Crystal; System; Functional; Result
Ru(0001), with a full layer of H in fcc hollows; recoil ejection of H from the surface, 1.01 nm² slab at 0 K, outermost H with 3 bonds to substrate Ru, launched at 2.982 eV along the outward normal, single run; r2SCAN molecular dynamics; "normal translational energy En of H at time 2.33 fs 2.39 eV; normal translational energy En of H at time 5.17 fs 1.27 eV; normal translational energy En of H at time 9.47 fs 0.47 eV; normal translational energy En of H at time 14.95 fs 0.24 eV"
α-cristobalite SiO2(101) with 4.9 OCH3 per nm²; recoil ejection of H from the surface, kick along the outward normal to the H atom, which has 1 H-C bond to the surface and is outermost, 1.63 nm² cell at 0 K, one trajectory after a recoil of 4.96 eV; r2SCAN molecular dynamics; "normal translational energy En of H at time 1.88 fs 3.16 eV; normal translational energy En of H at time 4.51 fs 1.24 eV; normal translational energy En of H at time 8.66 fs 0.54 eV; normal translational energy En of H at time 14.52 fs 0.30 eV; normal translational energy En of H at time 21.93 fs 0.20 eV"
Si(111), with one CH3 on each top Si atom; recoil ejection of H from the surface, one trajectory with 5.272 eV imparted along the outward normal to the topmost atom, H, held to the surface by 1 H-C bond, 1.15 nm² surface cell at 0 K; r2SCAN molecular dynamics; "normal translational energy En of H at time 1.75 fs 4.25 eV; normal translational energy En of H at time 3.84 fs 2.28 eV; normal translational energy En of H at time 6.77 fs 0.79 eV; normal translational energy En of H at time 13.08 fs 0.13 eV; normal translational energy En of H at time 27.53 fs 0.07 eV"
clean Cu(111) surface after addition of 6.1 H/nm²; recoil ejection of H from the surface, 0.66 nm² slab at 0 K, outermost H with 3 bonds to substrate Cu, launched at 2.816 eV along the outward normal, single run; r2SCAN molecular dynamics; "normal translational energy En of H at time 2.39 fs 2.28 eV; normal translational energy En of H at time 5.28 fs 1.26 eV; normal translational energy En of H at time 9.55 fs 0.49 eV; normal translational energy En of H at time 14.9 fs 0.25 eV"